| Crystal | Symmetry | System | Functional | Remark | Result |
|---|---|---|---|---|---|
| Zn<sub>2</sub>CuNaH<sub>6</sub> | Fm-3m | - | SCAN | - | B<sub>0</sub> 68 GPa |
| TiBr<sub>3</sub> (titanium tribromide) | P-1 | atomically thin sheet, 1 layer | DFT (LDA) | doubtful | N(E) within ~0.2 eV of E<sub>F</sub> 0.589 states/eV per atom; spin polarisation near the Fermi level 99.59 % |
| LiOH | P4/nmm | Mn substituting for Li, under -1% of biaxial strain in the (001) plane, 1 in 8 | SCAN | - | total spin moment per cell 4.031 μ_B; maximum site-projected spin moment 3.935 μ_B |
| PbF<sub>4</sub> (lead tetrafluoride) | I4/mmm | atomically thin sheet, 1 layer | DFT (LDA) | - | electron affinity χ 7.97 eV |
| PtAu2Cu9 | P-3m1 | (0001) surface, 12.8 Å film | DFT-PBE | - | vacuum work function 4.85 eV |
| W<sub>3</sub>NbS<sub>2</sub>Se<sub>6</sub> | P1 | neutral tungsten vacancy (V<sub>W</sub>) (site 1 of 3), 24-atom cell | DFT-PBEsol | - | N(E) within ~0.4 eV of E<sub>F</sub> 0.464 states/eV per atom |
| HfZr3O8 | I-42m | - | PBEsol0 | - | computed maximum bandgap in the neighbourhood of the Fermi energy 6.541 eV; computed ε(lowest unoccupied) − ε(highest occupied) 6.541 eV |
| ZnCdS<sub>2</sub> | R3m | (11-20) slab, 7.9 Å film | DFT-PBEsol | - | IP 6.04 eV |